TiMo in Cmmm, (100) surface plane, film 7.9 angstroms in thickness / PBE / surface energy σ 2.41 J/m²
LaTe2 (lanthanum ditelluride) in Pma2, (100) surface plane, film 11.3 angstroms in thickness / BLYP (remark: doubtful: it includes the strain energy of another functional's geometry) / surface energy σ 0.33 J/m²
CsI3 (cesium triiodide) in Pnma, (001) surface plane, film 15.7 angstroms in thickness / PBE / surface energy σ 0.06 J/m²
TiNbC in P3m1, (11-20) surface plane, film 7.6 angstroms in thickness / PBEsol / surface energy σ 3.03 J/m²
CsCNS in Pnma, (100) surface plane, film 7.9 angstroms in thickness / revTPSS (remark: doubtful: it includes the strain energy of another functional's geometry) / surface energy σ 0.07 J/m²
cubic ceria, (111) surface plane, film 9.3 angstroms in thickness / MACE-MPA-0 (machine-learned potential) / surface energy σ 0.58 J/m² [measured: CeO2 (Fm-3m): mean surface energy 1.16 J/m² (surface enthalpy, anhydrous surface, averaged over facets, calorimetry on nanoparticles)]
ordered In0.5Ga0.5P0.5As0.5 in R3m, (11-20) surface plane, film 8.3 angstroms in thickness / LDA (remark: doubtful: it includes the strain energy of another functional's geometry) / surface energy σ 0.64 J/m²
ordered In0.5Al0.5As in P3m1, (11-20) surface plane, film 4.1 angstroms in thickness / PBEsol / surface energy σ 0.51 J/m²
vacancy-ordered double perovskite cesium tellurium chloride in Fm-3m, (111) surface plane, film 6.0 angstroms in thickness / PBEsol+D3 (remark: doubtful: it includes the strain energy of another functional's geometry) / surface energy σ 0.17 J/m²
β-Mn2V2O7 in C2/m, (110) surface, 10.2 Å film / PBE / surface energy σ 0.41 J/m²
cubic dititanium carbide, (001) surface plane, film 6.5 angstroms in thickness / PET-OMat-S (machine-learned potential) / surface energy σ 1.80 J/m²
InGa2Al3N6 in Cm, (010) surface plane, film 4.8 angstroms in thickness / PET-OMat-S (machine-learned potential) / surface energy σ 1.94 J/m²
PbCa2F6 in P-3m1, (10-10) surface plane, film 10.3 angstroms in thickness / PET-MAD-S 1.6+D3(BJ) (machine-learned potential) / surface energy σ 0.83 J/m²
TiTaSi2 in Immm, (100) surface plane, film 3.6 angstroms in thickness / WC (remark: doubtful: it includes the strain energy of another functional's geometry) / surface energy σ 2.27 J/m²
orthorhombic osmium diboride in Pmmn, (100) surface plane, film 4.3 angstroms in thickness / PBE / surface energy σ 2.71 J/m²
Si2CGe in P3m1, (11-20) surface plane, film 3.4 angstroms in thickness / r2SCAN (remark: doubtful: it includes the strain energy of another functional's geometry) / surface energy σ 0.42 J/m²
Y2PtZn in P4/mmm, (110) surface plane, film 7.5 angstroms in thickness / PBEsol (remark: doubtful: it includes the strain energy of another functional's geometry) / surface energy σ 1.21 J/m²
Ag (silver) in Fm-3m, (001) surface plane, film 8.3 angstroms in thickness / SCC-DFTB (tight binding) / surface energy σ 1.19 J/m² [measured: Ag (Fm-3m): mean surface energy 1.13 J/m² (solid-vapor interface)]
Pb3SSeTe in P3m1, (11-20) surface plane, film 10.9 angstroms in thickness / PBEsol / surface energy σ 0.44 J/m²
ordered NaBr0.5Cl0.5 in P4/mmm, (110) surface plane, film 5.8 angstroms in thickness / PET-OMAD-S (machine-learned potential) / surface energy σ 0.14 J/m²
ordered Hf0.5Zr0.5O2 in Pc, (010) surface plane, film 5.3 angstroms in thickness / RPBE (remark: doubtful: it includes the strain energy of another functional's geometry) / surface energy σ 0.75 J/m²
WMoSi4 in Cmme, (110) surface, 3.9 Å film / rSCAN (remark: doubtful: it includes the strain energy of another functional's geometry) / surface energy σ 2.48 J/m²
Co2C (dicobalt carbide) in Pnnm, (001) surface plane, film 5.7 angstroms in thickness / LDA / surface energy σ 3.44 J/m²
Cd2HgSeTe2 in P3m1, (11-20) surface plane, film 4.5 angstroms in thickness / LDA (remark: doubtful: it includes the strain energy of another functional's geometry) / surface energy σ 0.28 J/m²